[r2SCAN+D3(BJ)] calcium magnesium sulfide (Ca2MgS3) in Immm: cell volume per atom = 20.9 Å^3/atom